Relaxed structures from a DFT study of the reaction HCOOH* → CHOH* + O* on Rh(211) precovered with 1.7 (Cp) per nm²

They can include metastable forms and reference structures, such as a clean host or a free molecule. Learned potentials proposed many of the starting structures, and made any amorphous part.

A slab (C15H15Rh120), relaxed in rev-vdW-DF2 with the first 60 atoms held:
150
Lattice="13.4753 0 0 -2.6951 13.2031 0 0 0 25" pbc="T T F"
Rh 6.738 0 6
Rh -0.27 1.32 6
Rh 6.199 2.641 6
Rh -0.808 3.961 6
Rh 5.66 5.281 6
Rh -1.347 6.601 6
Rh 5.121 7.922 6
Rh -1.887 9.242 6
Rh 4.582 10.562 6
Rh -2.426 11.883 6
Rh 2.156 0.44 6.778
Rh 8.624 1.76 6.778
Rh 1.617 3.081 6.778
Rh 8.085 4.401 6.778
Rh 1.078 5.721 6.778
Rh 7.546 7.042 6.778
Rh 0.539 8.362 6.778
Rh 7.007 9.682 6.778
Rh 0 11.002 6.778
Rh 6.468 12.323 6.778
Rh 11.05 0.88 7.556
Rh 4.043 2.2 7.556
Rh 10.511 3.521 7.556
Rh 3.504 4.841 7.556
Rh 9.972 6.161 7.556
Rh 2.965 7.482 7.556
Rh 9.433 8.802 7.556
Rh 2.426 10.122 7.556
Rh 8.894 11.443 7.556
Rh 1.887 12.763 7.556
Rh 0 0 8.334
Rh 6.468 1.32 8.334
Rh -0.539 2.641 8.334
Rh 5.929 3.961 8.334
Rh -1.078 5.281 8.334
Rh 5.39 6.601 8.334
Rh -1.617 7.922 8.334
Rh 4.851 9.242 8.334
Rh -2.156 10.562 8.334
Rh 4.312 11.883 8.334
Rh 8.894 0.44 9.112
Rh 1.887 1.76 9.112
Rh 8.355 3.081 9.112
Rh 1.347 4.401 9.112
Rh 7.816 5.721 9.112
Rh 0.808 7.042 9.112
Rh 7.277 8.362 9.112
Rh 0.27 9.682 9.112
Rh 6.738 11.002 9.112
Rh -0.269 12.323 9.112
Rh 4.312 0.88 9.89
Rh 10.78 2.2 9.89
Rh 3.773 3.521 9.89
Rh 10.241 4.841 9.89
Rh 3.234 6.161 9.89
Rh 9.702 7.482 9.89
Rh 2.695 8.802 9.89
Rh 9.163 10.122 9.89
Rh 2.156 11.443 9.89
Rh 8.624 12.763 9.89
Rh 6.72 0.002 10.665
Rh 13.193 1.319 10.669
Rh 6.183 2.637 10.666
Rh 12.657 3.958 10.661
Rh 5.649 5.276 10.66
Rh 12.111 6.593 10.662
Rh 5.099 7.916 10.657
Rh 11.57 9.242 10.654
Rh 4.559 10.56 10.657
Rh 11.036 11.883 10.655
Rh 2.136 0.436 11.424
Rh 8.604 1.769 11.413
Rh 1.604 3.085 11.428
Rh 8.067 4.382 11.418
Rh 1.069 5.695 11.419
Rh 7.524 7.026 11.393
Rh 0.509 8.354 11.398
Rh 6.975 9.676 11.39
Rh -0.03 11.011 11.413
Rh 6.446 12.33 11.391
Rh 11.049 0.903 12.201
Rh 4.045 2.199 12.218
Rh 10.512 3.521 12.192
Rh 3.508 4.838 12.186
Rh 9.975 6.139 12.199
Rh 2.964 7.465 12.192
Rh 9.428 8.791 12.173
Rh 2.422 10.135 12.19
Rh 8.888 11.452 12.175
Rh 1.886 12.767 12.191
Rh 6.469 1.319 13.041
Rh 12.929 2.652 13.027
Rh 5.933 3.962 13.034
Rh 12.394 5.277 13.021
Rh 5.387 6.601 13.033
Rh 11.837 7.917 13.027
Rh 4.846 9.243 13.037
Rh 11.303 10.561 13.035
Rh 4.313 11.883 13.03
Rh 10.771 13.202 13.038
Rh 8.881 0.404 13.678
Rh 1.857 1.759 13.669
Rh 7.787 5.75 13.68
Rh 0.768 7.063 13.667
Rh 7.254 8.369 13.691
Rh 0.239 9.651 13.67
Rh 6.719 10.989 13.69
Rh 8.304 3.068 13.824
Rh -0.33 12.288 13.813
Rh 1.288 4.405 13.898
Rh 3.762 3.532 14.445
Rh 9.635 7.504 14.409
Rh 2.636 8.794 14.394
Rh 9.101 10.11 14.41
Rh 8.572 12.715 14.411
Rh 4.232 0.852 14.474
Rh 10.721 2.162 14.479
Rh 10.17 4.851 14.477
Rh 3.183 6.195 14.469
Rh 2.097 11.4 14.461
C 8.426 3.09 15.986
C 1.453 3.766 16.032
C 0.971 5.114 15.986
C -0.196 12.226 15.974
H -0.075 5.404 16.094
C 3.045 0.367 16.249
H 0.813 2.895 16.182
H -1.227 11.976 16.246
C 9.497 2.11 16.275
H 7.385 2.874 16.253
C 2.897 3.789 16.349
C 9.018 4.416 16.271
C 2.097 6.012 16.314
C 0.911 11.287 16.267
H 2.399 1.196 16.53
C 3.264 5.197 16.513
C 4.44 0.256 16.57
H 9.287 1.079 16.562
C 10.708 2.818 16.581
C 10.409 4.25 16.58
H 8.414 5.278 16.556
H 0.736 10.25 16.559
C 2.094 12.039 16.572
H 1.945 6.999 16.755
H 3.358 3.019 16.975
H 4.172 5.521 17.019
H 2.993 11.644 17.045
H 5.042 1.017 17.071
H 11.581 2.389 17.075
H 11.035 4.991 17.079
